Compound  Symmetry  Theory  Remark  Energy of mixing from CsNaPo and CsNaTe in the P4/nmm structure [meV/atom]
Cs2Na2PoTe  Imma  SCAN+rVV10  doubtful: it includes the strain energy of another functional's geometry  1.244